Simulation summary

| Compound | Symmetry | System | Theory | V/N [A^3/atom] |
|---|---|---|---|---|
| MgZnHg2O4 | P-1 | - | HSE06 | 13.3 |
| In3PSb2 | P3m1 | - | PET-OMat-S (machine-learned potential) | 33.1 |
| ordered Mg0.75Hg0.25S | P-43m | ε_[001] = -2.25%, uniaxial | PBEsol | 23.1 |
| MgAg2SnSSe3 | Cm | - | BEEF-vdW | 27.9 |